Within TASK, EuFCl (space group #129) (+2% strain applied along the [001] axis) is found to have a net magnetization of 2.33 Bohr magnetons per atom.
Ga2AgIr4Fe (space group #123) was studied in MACE-MPA-0 (machine-learned potential) (remark: doubtful: it relaxed to a cell whose proportions differ from the given one's by over 8%), where its enthalpy of formation equals -0.07 eV atom⁻¹.